First-principles data

r2SCAN+U+rVV10 gives CrXeF6 [P2_1/c] a net magnetic moment of 0.00 μB per atom. r2SCAN predicts that hafnium cobalt gallium germanide (Hf3CoGa3Ge2) [P-62m] has a net magnetic moment of 0.16 μB per atom. r2SCAN predicts that Rh2TiSb [I4/mmm] has a net magnetic moment of 0.00 μB per atom. r2SCAN gives CaLa2Mg [P4/mmm] a net magnetic moment of 0.00 μB per atom. r2SCAN+U gives Li2Mn3SbO8 [C2/m] a net magnetic moment of 0.29 μB per atom. r2SCAN predicts that Zr5Mn4Pt [P4/mmm] has a net magnetic moment of 0.00 μB per atom. r2SCAN gives Ba3LaRu2O9 [P63/mmc] a net magnetic moment of 0.00 μB per atom. r2SCAN gives MnPt7Ge2 [I4/mmm] a net magnetic moment of 0.00 μB per atom. r2SCAN+U predicts that cesium potassium uranium fluoride (Cs2KUF8) [I-4m2] has a net magnetic moment of 0.08 μB per atom. r2SCAN predicts that cobalt tantalum sulfide (Co2Ta9S6) [P-62m] has a net magnetic moment of 0.00 μB per atom. r2SCAN predicts that Ti4Mn intermetallic [I4/m] has a net magnetic moment of 0.00 μB per atom. r2SCAN+rVV10 predicts that barium calcium europium antimonide (BaCaEuSb2) [Cmc2_1] has a net magnetic moment of 1.40 μB per atom.